DFT results

NaPrTe2 (Fd-3m, no. 227), Pr-on-Na antisite, at the defect's most favorable μ limit | r²SCAN+rVV10 with HSE06 band edges (remark: further charges may be stable) | energy of formation for net charge +2 with the electron chemical potential at the VBM: -2.66 eV | energy of formation for net charge +1 with the electron chemical potential at the VBM: -1.17 eV